| Formula | Case | Functional | Mean length of the Mg atom's bonds to the host (as an adatom) [Å] | Mean length of the Mg atom's bonds to the host (in the top layer) [Å] |
|---|---|---|---|---|
| clean InP (110) | reaction Mg (adatom) + In (top layer) → Mg (top layer) + In (adatom) (incorporation of an adatom), 1.47 nm² cell | r2SCAN+rVV10 | 2.86 | 2.53 |